Simulation summary

r2SCAN predicts that Sc10OS13 [No. 6] (NM calculation) has a volume of 18.6 Å³ per atom.